Simulation summary

NbMo in Imm2, #44 was studied in PBEsol+SOC (remark: doubtful: it includes the strain energy of another functional's geometry), where its formation energy per atom equals -0.10 eV per atom.
Within WC, Nb3Si5C8 in P3m1, #156 (uniaxial strain ε = +2.4% along [1-100]) is found to have a density of states within about 0.4 eV of the Fermi energy of 0.345 states/eV per atom.
HfZrNi2Au in Cmmm (+2% biaxial strain in the (001) plane, other dimensions held) was studied in revTPSS (remark: doubtful), where its density of states within about 0.2 eV of the Fermi energy equals 0.628 states/eV per atom.
SbH4Br in P4/nmm, #129 was studied in GLLB-SC, where its effective mass of electrons equals 0.64 m_0.
LaCr2AlO6 in R3, #146 was studied in PBEsol (remark: not the ground state), where its magnetic moment per atom equals 0.60 Bohr magnetons per atom.
Within WC, VNbCo6 in P-6m2 is found to have a calculated bandgap energy of 0.00 eV.
Hf4AlC3 in P6_3/mmc, #194 ((11-20)-plane biaxial strain: +0.5%) was studied in PBEsol, where its atomic volume equals 14.5 A^3/atom.
Nb6Fe7 in R-3m, #166 (at a pressure of 2 GPa) was studied in HSE06, where its density of states within about 0.4 eV of the Fermi energy equals 0.603 states/eV per atom, its spin polarization near the Fermi level equals 24.72 % and its maximum local spin moment equals 2.919 Bohr magnetons.